Calculated properties

C54 TiSi2(001) / 4 atomic planes of bcc W(110) / C54 TiSi2(001) junction, in bottom-up order, commensurate supercell of 4:11:4 surface cells, at most 2.2% strain, close-packed directions of adjacent crystals misoriented by 13° then 13°, a shortest and c longest by r²SCAN (remark: an idealized interface) -> net QTAIM charge per unit area of the lower TiSi2 0.1 e/nm², electrons lost per unit area by the W (Bader analysis, negative if gained) -0.2 e/nm², net Bader charge per area of the upper TiSi2 0.1 e/nm²